DFT results

[PET-OMat-S (machine-learned potential)] (10-10)-oriented TaN surface (P63/mmc, #194), 10.1 Å slab: surface energy γ = 1.41 J/m²
[DFT (PBE)] TaNbAsP (Imm2), (100) surface, 8.4 Å film (remark: doubtful: it includes the strain energy of another functional's geometry): surface energy γ = 2.39 J/m²